DFT (r2SCAN) predicts that a free-standing 0.87 nm thick (111) film of TiSi2 (Fddd) (with a the shortest axis and c the longest, 14 atomic layers, both faces Si-terminated and cut 0.28 Å above the next Si layer, with 4.4 H atoms/nm² adsorbed in an ordered layer on the top face) has a vertical distance of hydrogen above the slab's uppermost atom of 0.31 Å and a shortest H–Si adsorbate–substrate distance of 1.53 Å.